First-principles data

HSE06 gives ordered Al0.4In0.6P0.6Sb0.4 (Cm, no. 8) (remark: doubtful: it includes the strain energy of another functional's geometry) an energy relative to the composition-weighted average of In5P3Sb2 and Al5P3Sb2 in their Cm forms of 9.608 meV per atom.